We ran RPBE ΔSCF on r2SCAN+rVV10 geometries on a surface Ta atom (bonded to 2 H and 10 Ta, and to 2 C of the adsorbate; 0.2 Å above the adsorbate-free surface's top heavy atom) beside reacted MgCp2 (split into C10H8Mg (on Ta) and 2 × H (on Ta)) on adsorbate-free Ta(110) (adsorbed at a surface density of 0.81 × 10¹⁴ per cm²) (remark: its lab check passed, but had no case like this; other products may be lower) and found that its core-level Ta 4f7/2 binding energy (from the Fermi level, calibrated to one measured line) is 22.35 eV and its core-level Ta 4f7/2 binding-energy shift (relative to the substrate's own line) is 0.78 eV.